arsenic selenide (As₂Se₃) [C2/m], substitutional Sc impurity at the As site, Wyckoff position 4i, 6-fold coordinated by Se, average bond length 2.68 Å
functional: r²SCAN+rVV10
remark: this charge state isn't settled
Q_Bader(Sc), q = -2: 1.73 e